Simulation summary

Formula, Space group, Theory, Remark, Electron band mass [m_e]
Mg2Hg4Se3S3, P1, GGA-PBEsol, doubtful: it relaxed to a cell whose proportions differ from the given one's by over 8%, 0.04
Hf2Rh2AsP, P-4m2, HLE16, -, 0.28
Li4TiSnO6, C2/m, r²SCAN, doubtful, 1.03
SnGe3S8, C2/m, BEEF-vdW, doubtful, 0.52